We ran r2SCAN+rVV10 + harmonic transition-state theory on an O vacancy near the a-Al2O3/SnO(001) interface (7.6 Å into the SnO from interface 1, total charge 0, reaction: the O vacancy + H2 → 2 H on its cations) (remark: one path at one site in one model; only H's modes are counted, with one too many at the saddle; no tunnelling; not checked against measurements) and found that its kinetic isotope effect on the forward rate, hydrogen over deuterium (at 125 °C) is 1.2, its kinetic isotope effect on the forward rate, hydrogen over deuterium (at 400 °C) is 1.1, its kinetic isotope effect on the reverse rate, hydrogen over deuterium (at 125 °C) is 0.5 and its kinetic isotope effect on the reverse rate, hydrogen over deuterium (at 400 °C) is 0.7.
When a regular As-As bond near the Al2O3/As-terminated GaAs(001) interface (1.5 Å into the GaAs from interface 2, the lower As-terminated (001) face of GaAs against Al2O3, total charge +1, reaction: among the atoms of As-H-As, a step that breaks As-H, As-As and O-Al and forms As-As, As-Al and O-H) is calculated with r2SCAN + harmonic transition-state theory (remark: one path at one site in one model; a more direct path may be much lower; an end point may not be fully relaxed; more than one step, with one saddle converged; only H's modes are counted; no tunnelling; not checked against measurements), the kinetic isotope effect on the forward rate, hydrogen over deuterium (at 125 °C) is 2.2 and the kinetic isotope effect on the forward rate, hydrogen over deuterium (at 400 °C) is 1.7.
We ran r2SCAN + harmonic transition-state theory on an N vacancy near the SiO2/polar-Al0.25Ga0.75N interfaces (0.7 Å into the Al0.25Ga0.75N from interface 2, the N face, (000-1), of Al0.25Ga0.75N against SiO2, total charge +2, reaction: H in the N vacancy → the vacancy + H on a nearby anion) (remark: one path at one site in one model; may include a change elsewhere in the stack; only H's modes are counted; no tunnelling; not checked against measurements) and found that its kinetic isotope effect on the forward rate, hydrogen over deuterium (at 125 °C) is 1.8 and its kinetic isotope effect on the forward rate, hydrogen over deuterium (at 400 °C) is 1.6.
We ran r2SCAN + harmonic transition-state theory on V_O defect in the interface region of a-HfO2 on a-SiO2 (0.3 Å into the amorphous SiO2 from interface 2, total charge +1, reaction: H in the O vacancy → the vacancy + H on a nearby anion) (remark: one path at one site in one model; only H's modes are counted, with one too many at the saddle; no tunnelling; not checked against measurements) and found that its kinetic isotope effect on the forward rate, hydrogen over deuterium (at 125 °C) is 1.4 and its kinetic isotope effect on the forward rate, hydrogen over deuterium (at 400 °C) is 1.2.
We ran r2SCAN + harmonic transition-state theory on a threefold-coordinated Ga with a dangling bond, bonded to two Sb and one O, near the interface of Al2O3 on the Ga-terminated GaSb(001) surface (0.2 Å into the GaSb from interface 1, the upper cation-terminated (001) face of GaSb against Al2O3, total charge 0, reaction: Ga• + H2O → Ga-OH + H) (remark: one path at one site in one model; more than one step, with one saddle converged; the released atom ends up bonded, not free; the reactants have a lower arrangement; only H's modes are counted, with one too many at the saddle; no tunnelling; not checked against measurements) and found that its kinetic isotope effect on the forward rate, hydrogen over deuterium (at 125 °C) is 3.2 and its kinetic isotope effect on the forward rate, hydrogen over deuterium (at 400 °C) is 1.7.
We ran r2SCAN + harmonic transition-state theory on a Si dangling bond backed by two Si and one Ge near the interface of the HfO2/SiO2 stack on Si0.5Ge0.5(001) strained to Si (0.6 Å into the Si0.5Ge0.5 from interface 4, the lower (001) face of Si0.5Ge0.5 against SiO2, total charge +1, reaction: Si-H + H in a bond of the channel → bare Si + H2) (remark: one path at one site in one model; a lower spin state wasn't relaxed; only H's modes are counted; no tunnelling; the same calculation in HSE06 missed its lab check) and found that its kinetic isotope effect on the forward rate, hydrogen over deuterium (at 125 °C) is 2.1, its kinetic isotope effect on the forward rate, hydrogen over deuterium (at 400 °C) is 1.7, its kinetic isotope effect on the reverse rate, hydrogen over deuterium (at 125 °C) is 2.5 and its kinetic isotope effect on the reverse rate, hydrogen over deuterium (at 400 °C) is 2.2.